crystal; symmetry; method; remark; lattice constant b [Å]
GaLiY; #12; r2SCAN; doubtful: two programs disagree under PBEsol; 4.781